Calculated properties

Compound; Symmetry; System; Theory; Remark; Surface energy [J/m2]
(001)-oriented AlW2 surface; P4_2/mnm; -; r2SCAN; -; 2.60
(100)-oriented AgTlTe surface; Pnma; -; r2SCAN; perhaps lowered by a distortion; 0.32
(221)-oriented calcium tetraboride surface; P4/mbm; -; r2SCAN; -; 1.93
ZrPt8; I4/mmm; (211) surface; r2SCAN; -; 2.07
(11-20)-oriented AlNaPH surface; P6_3mc; -; r2SCAN; -; 0.81
Rh7In; Fm-3m; (110) surface; r2SCAN; -; 2.18
(10-14)-oriented IrNaS2 surface; R-3m; -; r2SCAN; -; 0.71
hexagonal LiZnSb; P63mc; (11-20) surface; r2SCAN; -; 0.52
Sr4Ni3C5; C2/m; (001) surface, no spin; r2SCAN; -; 0.81
(30-31)-oriented caesium magnesium chloride surface; P6_3/mmc; -; r2SCAN+rVV10; -; 0.29
(001)-oriented MgAg2GeS4 surface; P-42m; -; r2SCAN; may be polar; 1.14
Sc3GeSe2; Immm; (103) surface; r2SCAN; -; 0.68